DFT results

Within PBE+D3(BJ), a 2D sheet of CdCl₂ (space group R-3m) (2-layer-thick film) is found to have a valence band maximum below the vacuum level of 7.99 eV. The (110) surface of chalcopyrite MgSnAs2 (space group I-42d) (6.5 Å film) was studied in r²SCAN, where its valence band maximum below the vacuum level equals 5.33 eV. Within HSE06+D3(BJ), a 2D sheet of Bi₂Te₃ (space group R-3m) (1L) is found to have a valence band maximum below the vacuum level of 5.74 eV. As measured, Bi2Te3 (R-3m) has an ionisation energy of 5.3 eV (photoemission threshold). Within HSE06, the (010) face of InTe (space group C2/m) (8.9 Å thick layer) is found to have a valence band maximum below the vacuum level of 5.29 eV.